monoclinic Ga2O3, vacancy-C pair (VO–CO), charge +1, spin 1/2, on the O site with 3 Ga at a mean 1.91 Å and the O site with 4 Ga at a mean 2.01 Å, about Cs symmetry, nucleus: Ga with 3 O at 1.87 to 1.89 Å and 1 C at 1.94 Å, 1.94 Å from the atom with the most spin by DD-PBE0 on HSE06 geometries (remark: this charge is never the stable one) -> quadrupole coupling eQVzz/h of ⁶⁹Ga -40.9 MHz, net spin on the atom (in its Voronoi cell) 0.018 electrons
GaN, vacancy-O pair (VGa–ON), charge -1, spin 1/2, about C1 symmetry, nucleus: Ga with 4 N at 1.92 to 1.96 Å, 1.92 Å from the atom with the most spin by r²SCAN on HSE06 geometries -> quadrupole coupling eQVzz/h of ⁶⁹Ga 13.4 MHz, net spin on the atom (in its Voronoi cell) -0.007 electrons